Compound	Case	Theory	Remark	Result
3C-SiC (F-43m) with Cd on 3.12% of the Si sites (1.5×10²¹ cm⁻³)	periodic array of neutral dopants, at the undoped r2SCAN lattice, no spin-orbit coupling	HSE06 on r2SCAN geometries	not checked against measurements	theoretical intrinsic band gap of the host material 2.223 eV
W-site-doped 2H-WS₂ (P63/mmc) with an atomic ratio Hf/(W + Hf) of 4.17% (7.7×10²⁰ cm⁻³)	bulk layered host at its undoped r2SCAN+rVV10 lattice constants, regularly spaced neutral dopants, without spin-orbit effects	r2SCAN on r2SCAN+rVV10 geometries	not checked against measurements	theoretical intrinsic band gap of the host material 1.149 eV
S-site-doped 2H-WS₂ (P63/mmc) with an atomic ratio Cl/(S + Cl) of 1.56% (5.7×10²⁰ cm⁻³)	bulk layered, fixed cell of the undoped crystal (r2SCAN+rVV10), periodic neutral dopants, mirror-only m site, SOC excluded	TASK on r2SCAN+rVV10 geometries	not checked against measurements	theoretical intrinsic band gap of the host material 1.374 eV
P63mc 4H-SiC with 2.78% Cd occupancy of the C sublattice (1.3×10²¹ cm⁻³)	neutral dopants periodically arranged on hexagonal sites (4 Si neighbors, symmetry 3m), undoped lattice constants from r2SCAN, SOC omitted	HSE06 on r2SCAN geometries	not checked against measurements	theoretical intrinsic band gap of the host material 3.137 eV
2H-MoSe₂ (space group P63/mmc) doped with 2.0×10²¹ cm⁻³ fluorine occupying 6.25% of the selenium sites	bulk layered, fixed cell of the undoped crystal (r2SCAN+rVV10), periodic neutral dopants, mirror-only m site, SOC excluded	TASK on r2SCAN+rVV10 geometries	not checked against measurements	theoretical intrinsic band gap of the host material 1.223 eV
cubic ZnS (F-43m) with Ga on 6.25% of the Zn sites (1.6×10²¹ cm⁻³)	periodic array of neutral dopants, at the undoped r2SCAN lattice, no spin-orbit coupling	HSE06 on r2SCAN geometries	not checked against measurements	theoretical intrinsic band gap of the host material 3.355 eV; theoretical E_g between filled and empty bands (doped supercell, sampled k-points) 0.246 eV
S-site-doped 2H-WS₂ (P63/mmc) with an atomic ratio C/(S + C) of 2.08% (7.7×10²⁰ cm⁻³)	bulk layered host at its undoped r2SCAN+rVV10 lattice constants, regularly spaced neutral dopants, without spin-orbit effects	HSE06 on r2SCAN+rVV10 geometries	not checked against measurements	theoretical intrinsic band gap of the host material 1.576 eV; theoretical E_g between filled and empty bands (doped supercell, sampled k-points) 0.955 eV
4H-SiC (P63mc) doped with 7.6×10²⁰ cm⁻³ Mn (1.56% of the Si sublattice)	r2SCAN cell dimensions of the dopant-free crystal, periodic neutral dopants, k site 4-fold coordinated by C, local point group 3m, spin-orbit effects excluded	HSE06 on r2SCAN geometries	not checked against measurements	theoretical intrinsic band gap of the host material 3.136 eV
γ-InSe (R3m) with Zn on 3.12% of the In sites (5.3×10²⁰ cm⁻³)	bulk layered crystal, periodic array of neutral dopants, site beside 3 Se and 1 In (in its layer's lower half, along z), at the undoped r2SCAN+rVV10 lattice, site symmetry 3m, no spin-orbit coupling	LAK on r2SCAN+rVV10 geometries	not checked against measurements	theoretical intrinsic band gap of the host material 1.152 eV
Zn₂SnO₄ (P₄₁₂₂) with 6.25% of the Zn sites occupied by Al (1.5×10²¹ cm⁻³)	ordered neutral dopants, site CN = 6 (O neighbors), undoped-host lattice (r2SCAN), site sym. 2, w/o SOC	r2SCAN meta-GGA	not checked against measurements	theoretical intrinsic band gap of the host material 2.006 eV
F-43m phase of ZnSe with Al-for-Zn substitution at 6.25% of the Zn positions (doping level 1.4×10²¹ cm⁻³)	periodically doped with neutral impurities, r2SCAN cell parameters from before doping, excluding SOC	r2SCAN meta-GGA	not checked against measurements	theoretical intrinsic band gap of the host material 1.850 eV
Si:Mg (Fd-3m, [Mg] = 7.7×10²⁰ cm⁻³, 1.56% of Si sites)	periodically doped with neutral impurities, r2SCAN cell parameters from before doping, excluding SOC	HSE06 on r2SCAN geometries	not checked against measurements	theoretical intrinsic band gap of the host material 1.142 eV
3C-SiC (F-43m) with Se on 3.12% of the Si sites (1.5×10²¹ cm⁻³)	periodic array of neutral dopants, at the undoped r2SCAN lattice, site symmetry -43m, no spin-orbit coupling	TASK on r2SCAN geometries	not checked against measurements	theoretical intrinsic band gap of the host material 1.990 eV
β-Ga₂O₃ (C2/m) with 4.17% Se occupancy of the Ga sublattice (N_Se = 1.6×10²¹ cm⁻³)	r2SCAN cell dimensions of the dopant-free crystal, periodic neutral dopants on 4-coordinate sites with O ligands, local point group m, spin-orbit effects excluded	TASK on r2SCAN geometries	not checked against measurements	theoretical intrinsic band gap of the host material 4.058 eV
P63mc AlN containing 3.0×10²¹ cm⁻³ of Ge_Al substitutional defects (6.25% of Al sites)	periodically doped with neutral impurities, r2SCAN cell parameters from before doping, excluding SOC	HSE06 on r2SCAN geometries	not checked against measurements	theoretical intrinsic band gap of the host material 5.584 eV
Al-doped α-Ga₂O₃ (R-3c) with 6.25% of the Ga sites substituted (2.6×10²¹ cm⁻³)	periodically doped with neutral impurities, r2SCAN cell parameters from before doping, excluding SOC	TASK on r2SCAN geometries	not checked against measurements	theoretical intrinsic band gap of the host material 4.581 eV; theoretical E_g between filled and empty bands (doped supercell, sampled k-points) 4.652 eV
H-substituted ZnO (P63mc, O-site dopant fraction 1.39%, dopant density 5.9×10²⁰ cm⁻³)	periodically doped with neutral impurities, r2SCAN cell parameters from before doping, excluding SOC	TASK on r2SCAN geometries	not checked against measurements	theoretical intrinsic band gap of the host material 2.066 eV
crystalline InGaZnO₄ (R3m) containing 7.7×10²⁰ cm⁻³ of substitutional Br on 1.56% of the O positions	Ga and Zn separated into different layers, periodic neutral dopants, 1Ga+3Zn neighbor site, undoped r2SCAN lattice parameters, w/o SOC	TASK on r2SCAN geometries	not checked against measurements	theoretical intrinsic band gap of the host material 2.672 eV
As-substituted ZnO (P63mc, Zn-site dopant fraction 1.39%, dopant density 5.9×10²⁰ cm⁻³)	periodic array of neutral dopants, undoped r2SCAN lattice, site symmetry m, no SOC	TASK on r2SCAN geometries	not checked against measurements	theoretical intrinsic band gap of the host material 2.066 eV
rutile GeO₂ (P42/mnm) doped with H on 3.12% of the O sites (2.2×10²¹ cm⁻³)	periodically doped with neutral impurities, r2SCAN cell parameters from before doping, excluding SOC	r2SCAN meta-GGA	not checked against measurements	theoretical intrinsic band gap of the host material 2.453 eV